DFT results

- MnCoAl$_2$ in Fm-3m, No. 225, neutral aluminum vacancy (V$_{\mathrm{Al}}$), 32-atom cell, from the pure elements: PBEsol (remark: doubtful) defect formation energy 2.02 eV
- Sn5BiSe6 in C2/m: vdW-DF-C09 (remark: doubtful: it includes the strain energy of another functional's geometry) energy of formation -0.47 eV per atom
- Mg$_3$Zn$_3$S$_4$Se$_2$ in Cm, No. 8, neutral zinc vacancy (V$_{\mathrm{Zn}}$) (site 2 of 3), 36-atom cell, from the pure elements: r2SCAN defect formation energy 4.12 eV
- TaMo$_2$S$_6$ in Cm, No. 8, 2D slab, 1 layer: PET-OMat-S (machine-learned potential) (remark: doubtful: it includes the strain energy of another functional's geometry) energy of formation -0.95 eV per atom
- SrCu3 in R-3m, (11-20) surface, 6.2 Å film: PBEsol surface energy 1.07 J/m²
- TiAuZn$_2$ in F-43m, No. 216, (1 1 0) surface, 8.8 Å film: BEEF-vdW density of states within about 0.2 eV of the Fermi level 0.656 states/eV per atom
- Mg$_2$Zn$_3$Ga$_4$ in Fmmm, No. 69, copper incorporated on the gallium sublattice (Cu$_{\mathrm{Ga}}$), 1 in 16: HSE06 substitution energy -0.16 eV
- Hf$_6$TiMoC$_6$N$_2$ in Imm2, No. 44: WC density of states within about 0.4 eV of the Fermi level 0.303 states/eV per atom
- Ca$_2$PtAu in Amm2, No. 38: MS-PBEl density of states within about 0.2 eV of the Fermi level 0.333 states/eV per atom, mean Fermi velocity 7.105 10⁵ m/s
- Sc2CdSe4 in I41/amd, Ti substituting for Sc, 1 in 8: PBEsol+DMFT largest lasting moment of a d shell in the paramagnet 0.897 μB, largest instantaneous moment of a d shell 1.525 μB
- TiTaCo$_2$Al$_4$ in P4mm, No. 99, hafnium incorporated on the tantalum sublattice (Hf$_{\mathrm{Ta}}$), 1 in 4: PBEsol density of states within about 0.4 eV of the Fermi level 0.715 states/eV per atom
- Sn$_4$Ge$_{10}$SiC in P1, No. 1: LDA volume 23.4 Å³ per atom